Simulation summary

- SC16 GaAs in Pa-3: HSE06 calculated VBM–CBM gap 0.00 eV; vs measured: GaAs (phase not stated): band gap 1.4 eV (cesiated surface)
- trigonal Y2O2Te in P-3m1: r2SCAN modulus of rigidity (G) 62 GPa, Young's modulus 154 GPa
- cubic Ba2GaSbO6 in Fm-3m: HSE06 formation energy from the elements -2.23 eV per atom
- orthorhombic HgCrO4 in Cmcm, (112) surface plane, on: cation: r²SCAN+U E_ad of H2O on a metal(loid) cation -0.55 eV, E_ad of NH3 on a metal(loid) cation -1.11 eV, E_ads(H2O) − E_ads(NH3) on a metal or metalloid ion 0.57 eV
- Ba2FeS4 in P21/m: r²SCAN+rVV10 largest local moment 3.22 μ_B, magnetisation μ_0M 0.00 T, magnitude of the spin polarisation P at the Fermi energy 0.00 %, energy of the lowest non-ferromagnetic order relative to the ferromagnetic state -28 meV per magnetic atom
- rhombohedral GaAlN2 in R3m: HSE06 average volume per atom 10.9 A^3/atom
- monoclinic CaBe2N2 in P21/c: HSEsol total magnetic moment per atom 0.00 μB per atom
- tetragonal NbMn2Co4Sb4 in P4/mmm: r2SCAN bulk modulus B 64 GPa